AlCa3 in Pm-3m by HSE06 (remark: doubtful) -> density of states N(E) averaged over approximately EF ± 0.2 eV 0.915 states/eV per atom
HgTl in Pm-3m by GGA-PBEsol -> density of states N(E) averaged over approximately EF ± 0.2 eV 0.495 states/eV per atom, ⟨vF⟩ 11.62 10⁵ m/s, Hill shear modulus 2.40 GPa, VRH Young's modulus 7.04 GPa, C11 37.53 GPa, C12 36.89 GPa
HfRh2Zn in Fm-3m, cell parameters taken from HfAu2Zn by LDA -> density of states N(E) averaged over approximately EF ± 0.2 eV 0.367 states/eV per atom, ⟨vF⟩ 3.746 10⁵ m/s
AgCd5 in P-6m2, cell parameters taken from Au5Ag by HISS (remark: doubtful) -> density of states N(E) averaged over approximately EF ± 0.2 eV 0.198 states/eV per atom